Calculations on AlMe2Cl adsorbed on amorphous SiO2 with 4.1 F per nm² (coverage 0.69 per nm², reacted: split into AlCH3Cl (on O) and CH3 (on Si), 1 Al-C bond opened) with rev-vdW-DF2//r2SCAN+rVV10 (remark: not checked against measurements; one small patch, and a learned potential made the glass; counts from the monomer, though the vapour can be largely dimers; the surface is metastable, as it has a lower form; other products may be lower) yield a reactive adsorption energy from the gas (negative if exothermic) of -1.89 eV.